{"compound": "TaRh3 intermetallic", "space_group": "R-3m", "method": "PBEsol", "single-crystal elastic constant C33 [GPa]": 576.0, "single-crystal elastic constant C44 [GPa]": 158.6, "isotropic Poisson ratio (VRH)": 0.251, "polycrystalline longitudinal elastic wave velocity vl [km s⁻¹]": 6.080, "vt (polycrystal) [km s⁻¹]": 3.507, "Debye temperature from elastic wave velocities [K]": 478.5}
{"compound": "ordered Ba0.75Sr0.25Si2", "space_group": "P-3m1", "method": "PBEsol", "single-crystal elastic constant C33 [GPa]": 73.21, "single-crystal elastic constant C44 [GPa]": 52.24, "ΔE_mix vs. P-3m1 BaSi2 and P-3m1 SrSi2 [meV atom⁻¹]": 2.571, "isotropic Poisson ratio (VRH)": 0.215, "polycrystalline longitudinal elastic wave velocity vl [km s⁻¹]": 5.125, "vt (polycrystal) [km s⁻¹]": 3.087}
{"compound": "calcium manganese nickel phosphide CaMnNiP2", "space_group": "I-4m2", "method": "r²SCAN", "remark": "doubtful: it relaxed to a cell whose proportions differ from the given one's by over 8%", "single-crystal elastic constant C33 [GPa]": 81.70, "single-crystal elastic constant C44 [GPa]": 36.71, "isotropic Poisson ratio (VRH)": 0.255, "polycrystalline longitudinal elastic wave velocity vl [km s⁻¹]": 5.888, "vt (polycrystal) [km s⁻¹]": 3.378, "Debye temperature from elastic wave velocities [K]": 449.2}
{"compound": "Zr4IrGa intermetallic", "space_group": "I422", "method": "PBEsol", "single-crystal elastic constant C33 [GPa]": 173.1, "single-crystal elastic constant C44 [GPa]": 51.27, "isotropic Poisson ratio (VRH)": 0.367, "polycrystalline longitudinal elastic wave velocity vl [km s⁻¹]": 4.596, "vt (polycrystal) [km s⁻¹]": 2.106, "Debye temperature from elastic wave velocities [K]": 262.8}
{"compound": "Zr4NbGa3 intermetallic", "space_group": "I4/mcm", "method": "PBEsol", "single-crystal elastic constant C33 [GPa]": 206.2, "single-crystal elastic constant C44 [GPa]": 37.15, "isotropic Poisson ratio (VRH)": 0.311, "polycrystalline longitudinal elastic wave velocity vl [km s⁻¹]": 5.239, "vt (polycrystal) [km s⁻¹]": 2.743, "Debye temperature from elastic wave velocities [K]": 344.2}
{"compound": "MoCo2Cu intermetallic", "space_group": "I4/mmm", "method": "r²SCAN", "single-crystal elastic constant C33 [GPa]": 348.7, "single-crystal elastic constant C44 [GPa]": 146.9, "isotropic Poisson ratio (VRH)": 0.318, "polycrystalline longitudinal elastic wave velocity vl [km s⁻¹]": 6.367, "vt (polycrystal) [km s⁻¹]": 3.291, "Debye temperature from elastic wave velocities [K]": 484.3}
{"compound": "lanthanum cobalt palladium phosphide LaCoPdP2", "space_group": "P4/nmm", "method": "PBEsol", "single-crystal elastic constant C33 [GPa]": 263.9, "single-crystal elastic constant C44 [GPa]": 98.83, "isotropic Poisson ratio (VRH)": 0.279, "polycrystalline longitudinal elastic wave velocity vl [km s⁻¹]": 5.854, "vt (polycrystal) [km s⁻¹]": 3.240, "Debye temperature from elastic wave velocities [K]": 428.8}
{"compound": "Nb5Mo3 intermetallic", "space_group": "P4/mmm", "method": "PBEsol", "single-crystal elastic constant C33 [GPa]": 367.9, "single-crystal elastic constant C44 [GPa]": 56.53, "isotropic Poisson ratio (VRH)": 0.345, "polycrystalline longitudinal elastic wave velocity vl [km s⁻¹]": 5.819, "vt (polycrystal) [km s⁻¹]": 2.829, "Debye temperature from elastic wave velocities [K]": 371.1}
{"compound": "Sc3AuAl2 intermetallic", "space_group": "P4/mmm", "method": "PBEsol", "single-crystal elastic constant C33 [GPa]": 113.5, "single-crystal elastic constant C44 [GPa]": 72.35, "isotropic Poisson ratio (VRH)": 0.301}
{"compound": "calcium nickel carbide Ca2NiC2", "space_group": "P-3m1", "method": "PBEsol", "single-crystal elastic constant C33 [GPa]": 407.0, "single-crystal elastic constant C44 [GPa]": 8.62, "isotropic Poisson ratio (VRH)": 0.364}
{"compound": "scandium niobium carbide ScNbC2", "space_group": "P6_3/mmc", "method": "PBEsol", "single-crystal elastic constant C33 [GPa]": 347.2, "single-crystal elastic constant C44 [GPa]": 171.6, "isotropic Poisson ratio (VRH)": 0.242, "polycrystalline longitudinal elastic wave velocity vl [km s⁻¹]": 8.585, "vt (polycrystal) [km s⁻¹]": 5.010, "Debye temperature from elastic wave velocities [K]": 733.2}
{"compound": "NbIr2Cu", "space_group": "I4/mmm", "method": "PBEsol", "single-crystal elastic constant C33 [GPa]": 380.1, "single-crystal elastic constant C44 [GPa]": 145.8, "isotropic Poisson ratio (VRH)": 0.322}
{"compound": "CaNiAsN", "space_group": "P4/nmm", "method": "PBEsol", "single-crystal elastic constant C33 [GPa]": 232.3, "single-crystal elastic constant C44 [GPa]": 66.50, "isotropic Poisson ratio (VRH)": 0.300, "polycrystalline longitudinal elastic wave velocity vl [km s⁻¹]": 5.796, "vt (polycrystal) [km s⁻¹]": 3.098, "Debye temperature from elastic wave velocities [K]": 422.3}
{"compound": "Sc4Co2Cu", "space_group": "R-3m", "method": "PBEsol", "single-crystal elastic constant C33 [GPa]": 133.8, "single-crystal elastic constant C44 [GPa]": 50.42, "isotropic Poisson ratio (VRH)": 0.345, "polycrystalline longitudinal elastic wave velocity vl [km s⁻¹]": 5.321, "vt (polycrystal) [km s⁻¹]": 2.589, "Debye temperature from elastic wave velocities [K]": 338.0}
{"compound": "TaPt4 intermetallic", "space_group": "I4/m", "method": "r²SCAN", "single-crystal elastic constant C33 [GPa]": 374.0, "single-crystal elastic constant C44 [GPa]": 125.2, "isotropic Poisson ratio (VRH)": 0.344, "polycrystalline longitudinal elastic wave velocity vl [km s⁻¹]": 4.441, "vt (polycrystal) [km s⁻¹]": 2.167, "Debye temperature from elastic wave velocities [K]": 290.2}
{"compound": "Rh3PtAl4", "space_group": "P4/mmm", "method": "PBEsol", "single-crystal elastic constant C33 [GPa]": 249.7, "single-crystal elastic constant C44 [GPa]": 109.4, "isotropic Poisson ratio (VRH)": 0.328, "polycrystalline longitudinal elastic wave velocity vl [km s⁻¹]": 5.797, "vt (polycrystal) [km s⁻¹]": 2.931, "Debye temperature from elastic wave velocities [K]": 411.3}
{"compound": "Mg2NiAl3", "space_group": "P63/mmc", "method": "HSE06", "single-crystal elastic constant C33 [GPa]": 186.6, "single-crystal elastic constant C44 [GPa]": 47.62, "isotropic Poisson ratio (VRH)": 0.257}
{"compound": "As4BeGe2Zn", "space_group": "I-4", "method": "PBEsol", "single-crystal elastic constant C33 [GPa]": 117.0, "single-crystal elastic constant C44 [GPa]": 58.07, "isotropic Poisson ratio (VRH)": 0.236, "polycrystalline longitudinal elastic wave velocity vl [km s⁻¹]": 5.094, "vt (polycrystal) [km s⁻¹]": 2.993, "Debye temperature from elastic wave velocities [K]": 358.0}
{"compound": "Zr5Cu2Al intermetallic", "space_group": "I4/mmm", "method": "PBEsol", "single-crystal elastic constant C33 [GPa]": 157.5, "single-crystal elastic constant C44 [GPa]": 63.04, "isotropic Poisson ratio (VRH)": 0.314, "polycrystalline longitudinal elastic wave velocity vl [km s⁻¹]": 5.100, "vt (polycrystal) [km s⁻¹]": 2.658, "Debye temperature from elastic wave velocities [K]": 334.9}
{"compound": "V2In intermetallic", "space_group": "I4/mmm", "method": "HISS", "single-crystal elastic constant C33 [GPa]": 224.9, "single-crystal elastic constant C44 [GPa]": 122.2, "isotropic Poisson ratio (VRH)": 0.236, "polycrystalline longitudinal elastic wave velocity vl [km s⁻¹]": 6.158, "vt (polycrystal) [km s⁻¹]": 3.622, "Debye temperature from elastic wave velocities [K]": 479.0}
{"compound": "Ba2Zn6In intermetallic", "space_group": "P-3m1", "method": "PBEsol", "single-crystal elastic constant C33 [GPa]": 83.96, "single-crystal elastic constant C44 [GPa]": 25.37, "highest Γ-point phonon frequency of the simulation cell [cm^-1]": 159.7, "isotropic Poisson ratio (VRH)": 0.346, "polycrystalline longitudinal elastic wave velocity vl [km s⁻¹]": 3.188, "vt (polycrystal) [km s⁻¹]": 1.546}
{"compound": "Bi3C2Sc6", "space_group": "I4/mmm", "method": "PBEsol", "single-crystal elastic constant C33 [GPa]": 130.7, "single-crystal elastic constant C44 [GPa]": 29.03, "isotropic Poisson ratio (VRH)": 0.265, "polycrystalline longitudinal elastic wave velocity vl [km s⁻¹]": 4.547, "vt (polycrystal) [km s⁻¹]": 2.572, "Debye temperature from elastic wave velocities [K]": 307.9}
{"compound": "yttrium antimonide Y2Sb", "space_group": "P4/nmm", "method": "PBEsol", "single-crystal elastic constant C33 [GPa]": 156.2, "single-crystal elastic constant C44 [GPa]": 34.74, "isotropic Poisson ratio (VRH)": 0.256, "polycrystalline longitudinal elastic wave velocity vl [km s⁻¹]": 4.425, "vt (polycrystal) [km s⁻¹]": 2.533, "Debye temperature from elastic wave velocities [K]": 278.6}
{"compound": "Ti4InC2P", "space_group": "P-6m2", "method": "PBEsol", "single-crystal elastic constant C33 [GPa]": 295.8, "single-crystal elastic constant C44 [GPa]": 117.9, "isotropic Poisson ratio (VRH)": 0.221, "polycrystalline longitudinal elastic wave velocity vl [km s⁻¹]": 7.404, "vt (polycrystal) [km s⁻¹]": 4.429, "Debye temperature from elastic wave velocities [K]": 613.2}
{"compound": "nickel niobium oxide NiNbO4", "space_group": "I4_1md", "method": "r²SCAN", "single-crystal elastic constant C33 [GPa]": 407.1, "single-crystal elastic constant C44 [GPa]": 100.4, "maximum spin magnetic moment on a single atom [μ_B]": 0.966, "isotropic Poisson ratio (VRH)": 0.300, "polycrystalline longitudinal elastic wave velocity vl [km s⁻¹]": 7.455, "vt (polycrystal) [km s⁻¹]": 3.982}
{"compound": "Ag3Sb", "space_group": "P63/mmc", "method": "PBEsol", "single-crystal elastic constant C33 [GPa]": 138.4, "single-crystal elastic constant C44 [GPa]": 25.43, "isotropic Poisson ratio (VRH)": 0.401, "polycrystalline longitudinal elastic wave velocity vl [km s⁻¹]": 3.589, "vt (polycrystal) [km s⁻¹]": 1.456, "Debye temperature from elastic wave velocities [K]": 185.2}
{"compound": "O8SiSrV2", "space_group": "P-3", "method": "PBEsol", "single-crystal elastic constant C33 [GPa]": 115.9, "single-crystal elastic constant C44 [GPa]": 36.78, "isotropic Poisson ratio (VRH)": 0.275, "polycrystalline longitudinal elastic wave velocity vl [km s⁻¹]": 6.096, "vt (polycrystal) [km s⁻¹]": 3.396, "Debye temperature from elastic wave velocities [K]": 475.7}
{"compound": "Ti2Pt3Cu3 intermetallic", "space_group": "R32", "method": "PBEsol", "single-crystal elastic constant C33 [GPa]": 312.9, "single-crystal elastic constant C44 [GPa]": 61.03, "isotropic Poisson ratio (VRH)": 0.350, "polycrystalline longitudinal elastic wave velocity vl [km s⁻¹]": 4.555, "vt (polycrystal) [km s⁻¹]": 2.189, "Debye temperature from elastic wave velocities [K]": 303.7}
{"compound": "barium rhodium silver nitride Ba2RhAgN", "space_group": "P4/mmm", "method": "PBEsol", "single-crystal elastic constant C33 [GPa]": 258.0, "single-crystal elastic constant C44 [GPa]": 19.40, "isotropic Poisson ratio (VRH)": 0.298, "polycrystalline longitudinal elastic wave velocity vl [km s⁻¹]": 3.881, "vt (polycrystal) [km s⁻¹]": 2.080, "Debye temperature from elastic wave velocities [K]": 238.8}
{"compound": "V2AlN", "space_group": "P63/mmc", "method": "PBEsol", "single-crystal elastic constant C33 [GPa]": 357.6, "single-crystal elastic constant C44 [GPa]": 152.8, "isotropic Poisson ratio (VRH)": 0.209, "polycrystalline longitudinal elastic wave velocity vl [km s⁻¹]": 8.473, "vt (polycrystal) [km s⁻¹]": 5.140, "Debye temperature from elastic wave velocities [K]": 751.3}
{"compound": "cobalt telluride Co5Te6", "space_group": "R-3", "method": "PBEsol", "single-crystal elastic constant C33 [GPa]": 169.7, "single-crystal elastic constant C44 [GPa]": 56.15, "isotropic Poisson ratio (VRH)": 0.293, "polycrystalline longitudinal elastic wave velocity vl [km s⁻¹]": 4.619, "vt (polycrystal) [km s⁻¹]": 2.501, "Debye temperature from elastic wave velocities [K]": 316.6}
{"compound": "Pt8Al intermetallic", "space_group": "I4/mmm", "method": "PBEsol", "single-crystal elastic constant C33 [GPa]": 345.9, "single-crystal elastic constant C44 [GPa]": 110.4, "isotropic Poisson ratio (VRH)": 0.357, "polycrystalline longitudinal elastic wave velocity vl [km s⁻¹]": 4.428, "vt (polycrystal) [km s⁻¹]": 2.086, "Debye temperature from elastic wave velocities [K]": 284.6}